zinc blende silicon carbide, V$_{\mathrm{Si}}$–V$_{\mathrm{C}}$ center, 3C host, spin-1 defect in charge state 0, symmetry close to C_3v by DD-PBE0 on HSE06 geometries → N↑ − N↓ summed over all C atoms 1.88 electrons, N↑ − N↓ summed over all Si atoms 0.12 electrons
C [Fd-3m], Cu on C's site, charge +1, spin 1, about C3v symmetry by PBEsol on HSE06 geometries → N↑ − N↓ summed over all C atoms 1.59 electrons, N↑ − N↓ summed over all Cu atoms 0.41 electrons
alpha-quartz silicon dioxide [P3$_{2}$21], C$_{\mathrm{Si}}$–C$_{\mathrm{O}}$ center, spin-1/2 center with charge -1 and roughly C1 symmetry by HSE06 (remark: this charge is never the stable one) → N↑ − N↓ summed over all C atoms 0.83 electrons, N↑ − N↓ summed over all O atoms 0.14 electrons, N↑ − N↓ summed over all Si atoms 0.03 electrons